Calculated properties

Q: What does PBE+D3(BJ) give for the Be2Cd3S4Te(100) surface (I-4m2) (5.8 Å film) (remark: doubtful)?
A: The work function is 4.08 eV.

Task: estimate the PBEsol result for the HfZrTiN3(010) surface (Imm2) (6.7 Å film).
Answer: work function 2.48 eV

Task: estimate the RPBE result for the MoGaSi(0001) surface (P3_212) (11.0 Å film).
Answer: work function 3.99 eV

Task: estimate the PBEsol+D3(BJ) result for a two-dimensional structure of Zn2NCl (R3m) (2 layers) (remark: doubtful: the k-mesh, or the interpolation on it, may be too coarse).
Answer: work function 3.83 eV

Q: What does PBE give for the PdNiSi2(100) surface (Pmn2_1) (11.9 Å film)?
A: The work function is 4.64 eV.

Q: What does PBE give for the ScInAlN3(11-20) surface (P3m1) (4.7 Å film)?
A: The work function is 4.48 eV.

Q: What does PBE give for the (010) surface of Fe2PtNi (C2/m) (6.7 Å film)?
A: The work function is 4.44 eV.

Q: What does PBEsol give for the Zr2InC MAX phase(10-10) surface (P6_3/mmc) (8.7 Å film)?
A: The work function is 3.64 eV.

When the (001) surface of Al (Fm-3m) is measured, the work function is 4.41 eV (fcc, (001) face).
Task: estimate the PBEsol result for the Al(001) surface (4.0 Å film).
Answer: work function 4.24 eV

Q: What does PBE give for the D022 TiAl3(100) surface (9.6 Å film)?
A: The work function is 4.33 eV.

Task: estimate the WC result for the MoSi2-type Zr2Pd(100) surface (I4/mmm) (8.3 Å film).
Answer: work function 3.66 eV

Q: What does r2SCAN give for the Ni3Al4(001) surface (C2/m) (12.4 Å film)?
A: The work function is 4.76 eV.

Q: What does PBEsol give for the CaBi2(010) surface (Cmcm) (8.4 Å film)?
A: The work function is 3.34 eV.

Q: What does r2SCAN+rVV10 give for the (110) surface of TiNiCuZn (P4mm) (4.3 Å film)?
A: The work function is 4.38 eV.

Q: What does LDA give for a (10-10) film of Ta2NbN3 (about 9 Å thick (on the ordered crystal's own axes), with P for the outermost N)?
A: The work function is 5.13 eV.

Task: estimate the optB86b-vdW result for the (001) surface of Sr2CuO3 (Immm) (6.3 Å film).
Answer: work function 2.39 eV

Task: estimate the PW91 result for a (001) film of FeB (about 7 Å thick, with Ga for the outermost B).
Answer: work function 4.27 eV

As measured, HfN (Fm-3m) has a work function of 3.7 eV.
Q: What does PBE give for the B1 HfN(001) surface (9.1 Å film)?
A: The work function is 2.30 eV.

Q: What does WC give for the WGeSi(100) surface (I4mm) (6.6 Å film)?
A: The work function is 4.74 eV.

Task: estimate the LDA result for a two-dimensional structure of TaMoSe2S2 (Cm) (1 layer) (remark: doubtful).
Answer: work function 5.70 eV

Experiment gives Sb (rhombohedral, R-3m) a work function of 4.55 eV.
Task: estimate the PBEsol result for the A7 Sb(0001) surface (7.4 Å film).
Answer: work function 4.46 eV

Q: What does LDA give for a two-dimensional structure of alpha-AgF2 (2 layers)?
A: The work function is 7.21 eV.

Task: estimate the PBEsol result for the HfNi2Sb(10-10) surface (P6_3/mmc) (3.6 Å film).
Answer: work function 3.84 eV

Q: What does PBE give for a two-dimensional structure of 1T-CoTe2 (1 layer)?
A: The work function is 4.90 eV.